PBEsol ΔSCF on r2SCAN+rVV10 geometries gives a Cl atom (bonded to Al, and to Hf of the surface; one of 2 alike) of intact adsorbed AlCl3 on surface-fluorinated monoclinic HfO2(001) bearing 7.6 bridging fluorine atoms per square nanometer (at a coverage of 0.95/nm²) (remark: its lab check passed, but had no case like this; one of several forms of this termination; the surface is metastable, as it has a lower form) a binding energy Eb of the chlorine 2p3/2 level with respect to the vacuum level of the surface without adsorbates (calibrated to one measured line) of 204.81 eV.